Within PBEsol, perovskite SrTiO3:Ba,Hf (6 Ba_Sr + 6 Hf_Ti per 8 f.u.) (one quasirandom supercell, unstressed, monoclinic Cm, pseudocubic a ≤ b ≤ c, single domain at T = 0 K under constant strain) (remark: not checked against measurements; the cell is polar, so this may be a frozen ferroelectric's response; omits the quantum motion that keeps real SrTiO3 non-polar) is found to have a large-signal permittivity along b over ±1 MV/cm of 64.8, a polarization change ΔP along b under a field of 1 MV/cm applied in the stiffer sense of 5.27 μC cm⁻², a b-axis energy storage density (ESD) at 1 MV/cm in the stiffer sense of 2.55 J/cm³, an induced polarisation along the b axis at 1 MV/cm (softer polarity) of 6.02 μC cm⁻² and a b-axis energy storage density (ESD) at 1 MV/cm in the softer sense of 3.03 J/cm³.

(Er, Ta) co-doped rutile TiO2 with 1 Er and 1 Ta on Ti sites in 16 formula units (lowest-energy ordering found, stress-free Cm structure, ideal rutile setting with a ≤ b, clamped single-domain response at 0 K) was studied in LDA (remark: the same calculation in r2SCAN+rVV10 missed its lab check; the rutile cell can't hold a distortion that may lower it; functionals disagree on how polar it is; the cell is polar, so this may be a frozen ferroelectric's response; undoped rutile TiO2 comes out much too soft), where its large-signal permittivity along b over ±1 MV/cm equals 191, its polarization change ΔP along b under a field of 1 MV/cm applied in the stiffer sense equals 16.50 μC cm⁻², its b-axis energy storage density (ESD) at 1 MV/cm in the stiffer sense equals 6.86 J/cm³, its induced polarisation along the b axis at 1 MV/cm (softer polarity) equals 17.09 μC cm⁻² and its b-axis energy storage density (ESD) at 1 MV/cm in the softer sense equals 7.21 J/cm³.

perovskite BaTiO3:Y,F (1 Y_Ti + 1 F_O per 8 f.u.) (most favorable arrangement found, cell and ions relaxed, space group P1, pseudo-cubic axes with a ≤ b ≤ c, monodomain fixed-strain response at 0 K) was studied in PBEsol (remark: the same calculation in r2SCAN+rVV10 missed its lab check; the cell is polar, so this may be a frozen ferroelectric's response), where its a-axis relative permittivity between −1 and +1 MV/cm equals 44.1, its induced polarization along the a axis at 1 MV/cm for the softer field polarity equals 4.48 μC cm⁻² and its energy storage density at 1 MV/cm along the a axis, in the softer sense equals 2.49 J/cm³.

Within PBEsol, perovskite BaTiO3 with 1 Zn for Ti and 2 La for Ba in 8 formula units (lowest arrangement found, stress-free, space group Cm, pseudocubic axes a ≤ b ≤ c, single domain at 0 K and fixed strain) (remark: the same calculation in r2SCAN+rVV10 missed its lab check; seems to include a switch that may be irreversible; the cell is polar, so this may be a frozen ferroelectric's response) is found to have an a-axis relative permittivity between −1 and +1 MV/cm of 188, a P(1 MV/cm) − P(0) along a in the stiffer sense of 11.44 μC cm⁻², an energy storage density at 1 MV/cm along the a axis, in the stiffer sense of 4.43 J/cm³, an induced polarization along the a axis at 1 MV/cm for the softer field polarity of 21.62 μC cm⁻² and an energy storage density at 1 MV/cm along the a axis, in the softer sense of 5.13 J/cm³.

Within r2SCAN+rVV10 with PBEsol's Born charges and ε∞, perovskite BaTiO3 with 2 Er for Ti and 1 O vacancy in 8 formula units (lowest arrangement found, stress-free, space group P1, pseudocubic axes a ≤ b ≤ c, single domain at 0 K and fixed strain) (remark: this method missed its lab check) is found to have a dielectric constant along c between fields of ±1 MV/cm of 26.6, a dielectric polarization induced by a c-axis bias of 1 MV/cm of the stiffer polarity of 2.21 μC cm⁻², a stored energy per unit volume at 1 MV/cm applied along c in the stiffer sense of 1.10 J/cm³, a dielectric polarization induced by a c-axis bias of 1 MV/cm of the softer polarity of 2.32 μC cm⁻² and an ESD at 1 MV/cm (along c, softer polarity) of 1.16 J/cm³.

LaLuO3 in its perovskite form (single-domain P-1 film, (110) orientation, biaxial strain of 0%, a ≤ b in pseudocubic notation, fixed cell at 0 K) was studied in PBEsol (remark: not checked against measurements), where its effective out-of-plane k value over ±1 MV/cm equals 34.0, its P_ind normal to the film (E = 1 MV/cm) equals 2.93 μC cm⁻² and its stored energy density U (E = 1 MV/cm, out of plane) equals 1.47 J/cm³.

Within PBEsol, BaTiO3 in its perovskite form ((001) film clamped to the lattice of LaNiO3, space group P4mm, pseudocubic axes a ≤ b, single domain at 0 K and fixed strain) (remark: the same calculation in r2SCAN+rVV10 missed its lab check; the cell is polar, so this may be a frozen ferroelectric's response) is found to have an effective out-of-plane k value over ±1 MV/cm of 17.3, a P_ind normal to the film (E = 1 MV/cm) of 1.44 μC cm⁻² and a stored energy density U (E = 1 MV/cm, out of plane) of 0.72 J/cm³.

perovskite-type KTaO3 in which sodium replaces 4 of the potassium atoms in 8 formula units (one quasi-random cell, stress-free, space group Pmm2, pseudocubic axes a ≤ b ≤ c, single domain at 0 K and fixed strain) was studied in r2SCAN+rVV10 with PBEsol's Born charges and ε∞ (remark: this method missed its lab check; functionals give different space groups; the soft mode is very sensitive to the pseudopotentials), where its large-signal permittivity along b over ±1 MV/cm equals 187, its b-axis polarization induced by an electric field of 1 MV/cm equals 16.44 μC cm⁻² and its energy storage density at 1 MV/cm along b equals 5.51 J/cm³.